We ran HISS on N_O in low-density a-InGaZnO4 (5.24 g/cm³) (O position with first-shell Ga at 1.81, 1.85 Å and Zn at 2.01 Å in the undefected host, E_F at the CB minimum, (1/2)N2 and (1/2)O2 as energy references) (remark: a learned potential made the glass; not checked against measurements, and a related check on crystals missed; a single hole may be bound too weakly; one site in one model; may include the glass's own relaxation) and found that its ΔE_f (charge 0) is 4.67 eV.
We ran optB88-vdW//rev-vdW-DF2 on SiHI2 adsorbed on a NiSi(111) surface terminated by nickel and silicon and already carrying 1.9 cyclopentadienyl ligands per square nanometer (simulation cell of 1.54 nm² in the surface plane) (remark: the same calculation in rev-vdW-DF2 missed its lab check on clean surfaces) and found that its formation energy (gas-phase references: HI, SiH4, H2) is -3.01 eV.